DFT results

r2SCAN meta-GGA predicts that tetragonal SnInPt2Ba (P4/nmm) has a colour parameter L* of 83, an a* coordinate in CIELAB color space of -1, a CIE b* of 19 and a C* (CIELAB color) of 19.

r2SCAN meta-GGA predicts that Ca2AlGe (Amm2) has a colour parameter L* of 73, an a* coordinate in CIELAB color space of 7, a CIE b* of 2 and a C* (CIELAB color) of 7.

r2SCAN meta-GGA gives VW6Mo5 (Immm) a colour parameter L* of 79, an a* coordinate in CIELAB color space of 1, a CIE b* of 0.00 and a C* (CIELAB color) of 1.

r2SCAN+rVV10 predicts that monoclinic TlRbSb (C2/m) has a colour parameter L* of 69, an a* coordinate in CIELAB color space of 2, a CIE b* of -5 and a C* (CIELAB color) of 5.

r2SCAN meta-GGA gives orthorhombic Ga3PtSr2 (Pmm2) a colour parameter L* of 79, an a* coordinate in CIELAB color space of 1, a CIE b* of 11 and a C* (CIELAB color) of 11.

r2SCAN meta-GGA predicts that monoclinic Rh4Sb3As (Pm) has a colour parameter L* of 76, an a* coordinate in CIELAB color space of 0.00, a CIE b* of 5 and a C* (CIELAB color) of 5.

r2SCAN meta-GGA predicts that ThCr2Si2-type Co2SrSi2 (I4/mmm) has a colour parameter L* of 72, an a* coordinate in CIELAB color space of 0.00, a CIE b* of 5 and a C* (CIELAB color) of 5.

r2SCAN meta-GGA gives tetragonal FeMgSc2 (P4/mmm) a colour parameter L* of 79, an a* coordinate in CIELAB color space of -2, a CIE b* of 1 and a C* (CIELAB color) of 2.